We ran PBEsol on Sr3MgFe2O9 (P-3m1) (-1.5% biaxial strain in the (0001) plane) (remark: doubtful) and found that its hole mass (harmonic mean over directions) is 1.172 m_e.
When orthorhombic ordered MgS0.25Se0.75 (Pmm2) is calculated with r²SCAN+rVV10 (remark: doubtful), the hole mass (harmonic mean over directions) is 0.921 m_e.
We ran PBEsol on tetragonal HgCoC4N4Se4 (I-4) (under biaxial strain of +1.6% in the (001) plane, other dimensions fixed) (remark: doubtful: it relaxed to a cell whose proportions differ from the given one's by over 8%) and found that its hole mass (harmonic mean over directions) is 2.111 m_e, its largest spin moment on one atom is 2.257 μB, its energy relative to the unstrained cell is 0.786 meV/atom and its mean in-plane stress, positive in tension is 0.343 GPa.
When monoclinic CdSn2O2Br2 (C2/m) is calculated with rev-vdW-DF2 (remark: doubtful), the hole mass (harmonic mean over directions) is 1.041 m_e.
We ran r2SCAN on monoclinic Ca8Te3SeCl8 (C2/m) and found that its hole mass (harmonic mean over directions) is 0.750 m_e.
We ran r2SCAN on tetragonal Rb2SBr4 (I4/mmm) (+1.5% [100]/[001] shear strain) (remark: doubtful: two programs disagree under PBEsol) and found that its hole mass (harmonic mean over directions) is 6.662 m_e.
We ran r2SCAN on orthorhombic ordered In0.25Al0.75P (Amm2) and found that its hole mass (harmonic mean over directions) is 0.329 m_e.
When trigonal Mg2Hg3ZnS6 (P3m1) (at 1 GPa) is calculated with EV93, the hole mass (harmonic mean over directions) is 0.472 m_e.
We ran MS1 on tetragonal Ba3Hf2S7 (I4/mmm) (+3.6% [110]/[001] shear strain) and found that its hole mass (harmonic mean over directions) is 0.833 m_e.
When monoclinic C6H14O5 (C2) (at 3 GPa) is calculated with r²SCAN+D3(BJ) (remark: doubtful), the hole mass (harmonic mean over directions) is 1.963 m_e.
We ran r²SCAN+rVV10 on InGaAl5P7 (R3m) (+2% biaxial strain in the (0001) plane) and found that its hole mass (harmonic mean over directions) is 0.412 m_e.
We ran r²SCAN+D3(BJ) on C34H44 (P-1) (at 3 GPa) (remark: doubtful) and found that its hole mass (harmonic mean over directions) is 3.967 m_e.
When monoclinic NbReSe4 (Pm) is calculated with PBEsol+SOC, the hole mass (harmonic mean over directions) is 1.048 m_e.
We ran LAK on monoclinic Ti3Si2GeN8 (Cm) (at 10 GPa) (remark: doubtful) and found that its hole mass (harmonic mean over directions) is 0.831 m_e.
We ran LDA on MgHg2Zn3Te6 (Pmm2) and found that its hole mass (harmonic mean over directions) is 0.124 m_e.
When tetragonal AgInGeS4 (I-4) is calculated with TASK (remark: doubtful), the hole mass (harmonic mean over directions) is 1.142 m_e.
When Cu2TeI6 (R-3) is calculated with mBJ (remark: doubtful), the hole mass (harmonic mean over directions) is 1.149 m_e.
We ran PBEsol+D3(BJ) on monoclinic benzene (C6H6) (biaxial ε_∥ = +3%, (001) plane) (remark: doubtful) and found that its hole mass (harmonic mean over directions) is 2.879 m_e.
We ran r²SCAN-L on Pb2Cd4Se3Te3 (Cm) (at 4.5 GPa) and found that its hole mass (harmonic mean over directions) is 0.677 m_e.
We ran PBEsol on pyrite-type SnO2 (+3.38% [110]/[001] shear strain) (remark: doubtful) and found that its hole mass (harmonic mean over directions) is 2.333 m_e.
We ran r2SCAN on Na2SrSe2 (P-3m1) (-2% biaxial strain in the (11-20) plane) and found that its hole mass (harmonic mean over directions) is 0.795 m_e, its energy relative to the unstrained cell is 4.863 meV/atom and its mean in-plane stress, positive in tension is -1.347 GPa.
When orthorhombic Sr5Se2S2Te (Immm) is calculated with r2SCAN, the hole mass (harmonic mean over directions) is 0.498 m_e.
We ran HSE06 on BaGa2GeO6 (R-3) (remark: doubtful) and found that its hole mass (harmonic mean over directions) is 1.607 m_e.
We ran vdW-DF on LaCN2Cl (P21/m) (-1.2% biaxial strain in the (001) plane) (remark: doubtful) and found that its hole mass (harmonic mean over directions) is 2.658 m_e.